According to r2SCAN+rVV10, the etch step O3(g) → O (on 2 Ru) + O2 (on 2 Ru) (O3 breaking its O-O bond) on clean Ru(10-10) (in-plane supercell area: 0.92 nm2) (remark: not checked against measurements; r2SCAN+rVV10's magnetism here may be an artefact) has an energy of the product relative to the separated reactants of -7.12 eV.
According to RPBE//rev-vdW-DF2, the reaction of adsorbed Mo(CH<sub>2</sub>CHCH<sub>2</sub>) with adsorbed O to give adsorbed Mo and adsorbed CH<sub>2</sub>CH(CH<sub>2</sub>)O on the (321) surface of molybdenum (remark: this method puts whole depositions too far uphill) has a reaction energy E<sub>rxn</sub>, non-interacting separate adsorbates of 1.67 eV.
At the optB88-vdW//rev-vdW-DF2 level, the reaction IrF* → Ir* + F* on Ir(111) precovered with 3.9 CO per nm² (periodic surface cell of 1.03 square nanometres) (remark: this method puts whole depositions too far uphill) shows a reaction energy E<sub>rxn</sub>, non-interacting separate adsorbates of 1.33 eV.
According to rev-vdW-DF2//r2SCAN+rVV10, the etch step (*Si)SiHF2 → *SiH + SiF2(g) (SiF2 leaving) on Si(111) with one H on each top Si atom (in-plane supercell area: 1.15 nm2) (remark: not checked against measurements) has a surface reaction energy before product desorption of 1.28 eV.
At the r2SCAN+rVV10//rev-vdW-DF2 level, SiHI* dissociation to SiI* and H* on C54-phase TiSi<sub>2</sub>(131) with mixed Si/Ti termination (indexed with a < b < c) (remark: not checked against measurements; the surface itself rearranges) shows a reaction energy E<sub>rxn</sub>, non-interacting separate adsorbates of 0.67 eV.
According to r2SCAN+rVV10, the reaction O-H* + Ru(PhEt)(Et-chd) → O-Ru(PhEt)(Et-chd·H)* (Ru(PhEt)(Et-chd) = (1-ethyl-1,4-cyclohexadiene)(ethylbenzene)ruthenium) at a full inhibitor layer of (dimethylamino)trimethylsilane (bound by SiMe3(NMe2) + H* → SiC3H9* + C2H7N; 0.7 per nm²) on amorphous SiO<sub>2</sub> with a methylated surface, used as a model of SiOCH, having 2.8 Si-CH<sub>3</sub> and 1.4 OH per square nanometer (1.45 nm² periodic slab model) (remark: not checked against measurements; one patch of a glass that a learned potential made; the slab may have a lower form) has a reaction energy with the products still adsorbed, referenced to the separated reactants of -0.14 eV.
At the rev-vdW-DF2 level, C–H bond cleavage in adsorbed 1,3-cyclohexadiene to give cyclo[CH<sub>2</sub>CHCHCHCHCH]* and H* on W(110) (chd: 1,3-cyclohexadiene) (remark: not checked against measurements) shows a reaction energy E<sub>rxn</sub>, non-interacting separate adsorbates of -0.61 eV.
At the rev-vdW-DF2//r2SCAN+rVV10 level, the reaction O-[C3H9Si]* + AlMe2(OiPr) → O-AlMe(OiPr)* + [C3H9Si]Me (AlMe2(OiPr) = isopropoxodimethylaluminium) at a full inhibitor layer of (dimethylamino)trimethylsilane (bound by SiMe3(NMe2) + H* → SiC3H9* + C2H7N; 2.7 per nm²), less one molecule per cell, on amorphous Al<sub>2</sub>O<sub>3</sub> surface bearing 7.2 OH groups per nm² (1.11 nm² periodic slab model) (remark: not checked against measurements; one patch of a glass that a learned potential made; the slab has a lower form) shows a reaction energy with the products still adsorbed, referenced to the separated reactants of -0.97 eV and a net reaction energy with reactants and products at infinite separation of -0.59 eV.
At the RPBE//rev-vdW-DF2 level, the reaction Rh(EtCp)(cod)* + O* → Rh(cod)* + cyclo[C(CH2CH3)(O)CHCHCHCH]* on Rh(211) (cod: 1,5-cyclooctadiene) (remark: this method puts whole depositions too far uphill) shows a reaction energy E<sub>rxn</sub>, non-interacting separate adsorbates of -1.32 eV.
At the RPBE//rev-vdW-DF2 level, ring-opening reaction of cyclo[C(CH<sub>2</sub>CH<sub>3</sub>)(O)CHCHCHCH]* to adsorbed CH<sub>3</sub>CH<sub>2</sub>C(O)CHCHCHCH over Co(0001) (remark: not checked against measurements) shows a reaction energy E<sub>rxn</sub>, non-interacting separate adsorbates of -0.03 eV.
According to HSE06-D3(BJ)//r2SCAN+rVV10, the reaction O-Hf(C5H5)(NMe2)2* + H2O → O-Hf(C5H5)(NMe2)(OH)* + HNMe2 (co-reactant's ligand exchange; following O-H* + HfCp(NMe2)3 → O-Hf(C5H5)(NMe2)2* + HNMe2; the grafted Hf is bonded to one O and one OH of the surface) on hydroxylated hexagonal La<sub>2</sub>O<sub>3</sub>(0001) at a coverage of 10.0 OH per nm² (1.20 nm² simulation cell) (remark: not checked against measurements; other bonds change too) has a net reaction energy including product desorption, from separated reactants to separated products of -1.26 eV.
At the optB88-vdW//rev-vdW-DF2 level, the reaction vtms* → Si(CH3)2(CHCH2)* + CH3* on Cu(111) (vtms: vinyltrimethylsilane, SiC5H12) (remark: not checked against measurements) shows a reaction energy E<sub>rxn</sub>, non-interacting separate adsorbates of 0.47 eV.